First-principles data

We ran harmonic transition-state theory on rev-vdW-DF2 on the reaction Zn(C2H5)(acac)* → Zn(acac)* + C2H5* on Co(0001) (acac: acetylacetonate) (remark: this method missed its lab check on barriers; a bond is so stretched that an adsorbate may be little more than its pieces) and found that its decadic logarithm of the forward rate coefficient in s⁻¹ at 200 °C is 9.3, its decadic logarithm of the forward rate coefficient in s⁻¹ at 300 °C is 9.9 and its decadic logarithm of the forward rate coefficient in s⁻¹ at 400 °C is 10.4.
We ran harmonic transition-state theory on RPBE//rev-vdW-DF2 on the elementary step HCHO* → HCO* + H* on Ru(0001) precovered with 1.9 cyclopentadienyl groups per nm² (supercell area of 1.59 nm²) (remark: may be too fast, as any rise to the separated fragments isn't counted; a reactant or product has no intact minimum) and found that its decadic logarithm of the forward rate coefficient in s⁻¹ at 200 °C is 12.6, its decadic logarithm of the forward rate coefficient in s⁻¹ at 300 °C is 12.7 and its decadic logarithm of the forward rate coefficient in s⁻¹ at 400 °C is 12.7.
When the surface reaction RhHF5* + H* ⟶ RhF5* + H2* on the Rh(111) slab is calculated with harmonic transition-state theory on r²SCAN+rVV10//rev-vdW-DF2 (remark: the same calculation in rev-vdW-DF2 missed its lab check on barriers; the path's real top is probably higher; probably too high; only an estimate, as no saddle converged; the slab's lower magnetic state isn't used), the base-10 logarithm of the per-site forward rate constant in s⁻¹ at 200 °C and unit coverages is 10.0, the base-10 logarithm of the per-site forward rate constant in s⁻¹ at 300 °C and unit coverages is 11.3, the base-10 logarithm of the per-site forward rate constant in s⁻¹ at 400 °C and unit coverages is 12.3 and the base-10 logarithm of the per-site reverse rate constant in s⁻¹ at 300 °C and unit coverages is 7.9.
When the reaction Al(CH3)(Cp)* → Al(Cp)* + CH3* on Al/Ru-terminated RuAl(110) is calculated with harmonic transition-state theory on r²SCAN+rVV10//rev-vdW-DF2 (remark: the same calculation in rev-vdW-DF2 missed its lab check on barriers; an adsorbate's ring lies on the surface, and has nearly left its metal; the slab's lower magnetic state isn't used), the decadic logarithm of the forward rate coefficient in s⁻¹ at 200 °C is 6.2, the decadic logarithm of the forward rate coefficient in s⁻¹ at 300 °C is 7.2, the decadic logarithm of the forward rate coefficient in s⁻¹ at 400 °C is 7.8 and the base-10 logarithm of the per-site reverse rate constant in s⁻¹ at 300 °C and unit coverages is 10.6.
When the reaction Co(CO)3(NO)* → Co(CO)3* + NO* on Co/Si-terminated CoSi2(110) is calculated with harmonic transition-state theory on RPBE//rev-vdW-DF2 (remark: a bond is so stretched that an adsorbate may be little more than its pieces; a ligand is bound by another atom than usual; the saddle has no imaginary mode on a rigid slab; it probably has a faster way to split), the decadic logarithm of the forward rate coefficient in s⁻¹ at 200 °C is 13.0, the decadic logarithm of the forward rate coefficient in s⁻¹ at 300 °C is 13.1 and the decadic logarithm of the forward rate coefficient in s⁻¹ at 400 °C is 13.0.
We ran harmonic transition-state theory on optB88-vdW//rev-vdW-DF2 on the reaction CH2CHCHCH2* → CH2CHCHCH* + H* on Ir(100) (remark: the same calculation in rev-vdW-DF2 missed its lab check on barriers) and found that its decadic logarithm of the forward rate coefficient in s⁻¹ at 200 °C is 8.8, its decadic logarithm of the forward rate coefficient in s⁻¹ at 300 °C is 9.5, its decadic logarithm of the forward rate coefficient in s⁻¹ at 400 °C is 10.0, its base-10 logarithm of the per-site reverse rate constant in s⁻¹ at 300 °C and unit coverages is 6.9 and its log10 of the reactive sticking probability at 300 °C is 0.0.
We ran harmonic transition-state theory on optB88-vdW//rev-vdW-DF2 on the reaction AlH3(N(CH3)3)* → AlH2(N(CH3)3)* + H* on Al/Cu-terminated θ-CuAl2(101) (remark: the same calculation in rev-vdW-DF2 missed its lab check on barriers; a bond is so stretched that an adsorbate may be little more than its pieces; the path may not begin at the reactant's pose; it probably has a faster way to split) and found that its decadic logarithm of the forward rate coefficient in s⁻¹ at 200 °C is 10.5, its decadic logarithm of the forward rate coefficient in s⁻¹ at 300 °C is 10.9 and its decadic logarithm of the forward rate coefficient in s⁻¹ at 400 °C is 11.2.
When the reaction Si2Cl6* → 2 SiCl3* on Ni/Si-terminated NiSi(111) precovered with 1.9 acac per nm² (1.54 nm² cell, acac: acetylacetonate) is calculated with harmonic transition-state theory on rev-vdW-DF2 (remark: this method missed its lab check on clean surfaces' barriers; DFT didn't follow the whole path; may be too fast, as any rise to the separated fragments isn't counted; further bonds break past the saddle), the decadic logarithm of the forward rate coefficient in s⁻¹ at 200 °C is 0.0, the decadic logarithm of the forward rate coefficient in s⁻¹ at 300 °C is 2.1, the decadic logarithm of the forward rate coefficient in s⁻¹ at 400 °C is 3.6 and the log10 of the unblocked reaction probability per gas-surface encounter at 300 °C (no blocking by the layer) is -9.8.
When Al–Cl bond cleavage in surface-bound Al(CH3CH(CH2)CH3)3Cl, giving adsorbed Al(CH3CH(CH2)CH3)3 and adsorbed Cl, on Al-terminated D023 ZrAl3(110) is calculated with harmonic transition-state theory on optB88-vdW//rev-vdW-DF2 (remark: the same calculation in rev-vdW-DF2 missed its lab check on barriers; a reactant or product has no intact minimum), the decadic logarithm of the forward rate coefficient in s⁻¹ at 200 °C is 9.1, the decadic logarithm of the forward rate coefficient in s⁻¹ at 300 °C is 9.8 and the decadic logarithm of the forward rate coefficient in s⁻¹ at 400 °C is 10.3.
When the elementary step CH3CH2CHC* → CH3CHCHC* + H* on Si-terminated MoSi2(10-11) (hexagonal phase) is calculated with harmonic transition-state theory on rev-vdW-DF2 (remark: this method missed its lab check on barriers), the decadic logarithm of the forward rate coefficient in s⁻¹ at 200 °C is 1.3, the decadic logarithm of the forward rate coefficient in s⁻¹ at 300 °C is 3.4, the decadic logarithm of the forward rate coefficient in s⁻¹ at 400 °C is 4.8 and the base-10 logarithm of the per-site reverse rate constant in s⁻¹ at 300 °C and unit coverages is 4.2.
We ran harmonic transition-state theory on optB88-vdW//rev-vdW-DF2 on SiClI3* → SiClI2* + I* on Si-terminated HfSi(210) (b < c < a) (remark: the same calculation in rev-vdW-DF2 missed its lab check on barriers; an adsorbate has partly split; a pose with a barely broken bond is lower; it probably has a faster way to split) and found that its decadic logarithm of the forward rate coefficient in s⁻¹ at 200 °C is 12.3, its decadic logarithm of the forward rate coefficient in s⁻¹ at 300 °C is 12.3 and its decadic logarithm of the forward rate coefficient in s⁻¹ at 400 °C is 12.3.
When the reaction MoCp2Cl2* → MoCpCl2* + (Cp)* on Mo(110) precovered with 6.8 Cl per nm² (1.75 nm² cell) is calculated with harmonic transition-state theory on r²SCAN+rVV10//rev-vdW-DF2 (remark: the same calculation in rev-vdW-DF2 missed its lab check on clean surfaces' barriers; an adsorbed state may be short-lived; the path may rise further; only an estimate, as no saddle converged; may be too fast, as any rise to the separated fragments isn't counted), the decadic logarithm of the forward rate coefficient in s⁻¹ at 200 °C is -1.7, the decadic logarithm of the forward rate coefficient in s⁻¹ at 300 °C is 0.8 and the decadic logarithm of the forward rate coefficient in s⁻¹ at 400 °C is 2.5.
We ran harmonic transition-state theory on RPBE//rev-vdW-DF2 on Al–ligand bond cleavage on Al-terminated NiAl(100) (Al(N(CH3)2)Cl* → AlCl* + N(CH3)2*) and found that its decadic logarithm of the forward rate coefficient in s⁻¹ at 200 °C is 5.7, its decadic logarithm of the forward rate coefficient in s⁻¹ at 300 °C is 7.1, its decadic logarithm of the forward rate coefficient in s⁻¹ at 400 °C is 8.0 and its base-10 logarithm of the per-site reverse rate constant in s⁻¹ at 300 °C and unit coverages is 4.0.
When the reaction Hf(N(CH3)2)3(NH3)(Cp)* → Hf(N(CH3)2)3(NH2)(Cp)* + H* on Hf/N-terminated HfN(100) is calculated with harmonic transition-state theory on rev-vdW-DF2 (remark: this method missed its lab check on barriers; a much lower path may exist), the decadic logarithm of the forward rate coefficient in s⁻¹ at 200 °C is -3.4, the decadic logarithm of the forward rate coefficient in s⁻¹ at 300 °C is -0.7, the decadic logarithm of the forward rate coefficient in s⁻¹ at 400 °C is 1.2 and the base-10 logarithm of the per-site reverse rate constant in s⁻¹ at 300 °C and unit coverages is -15.0.